{"compound": "SnSiC", "space_group": "Cm", "system": "on the lattice of GeSiC", "method": "HISS+SOC", "density of states within about 0.2 eV of the Fermi energy [states/eV per atom]": 0.141}
{"compound": "CaIn2Pt4Y", "space_group": "P-6m2", "method": "r2SCAN meta-GGA", "density of states within about 0.2 eV of the Fermi energy [states/eV per atom]": 0.375}
{"compound": "hexagonal Mn3Ge", "space_group": "P63/mmc", "method": "OFR2", "density of states within about 0.2 eV of the Fermi energy [states/eV per atom]": 0.597, "DOS spin polarization near EF [%]": -19.00, "largest local spin magnetic moment μ_spin [μ_B]": 3.190, "experiment": "ordered moment 2 μB (hexagonal, for Mn, neutron diffraction)"}
{"compound": "1T-Se2Ti", "system": "uniaxially strained by +1.2% along [1-100]", "method": "DFT-LDA", "density of states within about 0.2 eV of the Fermi energy [states/eV per atom]": 0.341, "average band velocity magnitude at EF [10⁵ m/s]": 4.336, "strain energy per atom [meV atom⁻¹]": 0.869, "uniaxial stress (tension positive) [GPa]": 1.306}